Computed values

tetragonal ordered Ge0.125Si0.875 in I-42m, +3% biaxial strain in the (001) plane by HSE -> calculated electronic band gap 0.7 eV
CaScTaCu2 in I-4m2 by HISS (remark: doubtful: it relaxed to a cell whose proportions differ from the given one's by over 8%) -> calculated electronic band gap 0.0 eV
MgHfPtZn in F-43m by optB86b-vdW -> calculated electronic band gap 0.0 eV
hexagonal PtAu in P-6m2 by r²SCAN -> calculated electronic band gap 0.0 eV [experimental value: Au0.5Pt0.5 (alloy): band gap 0 eV (metallic, no gap)]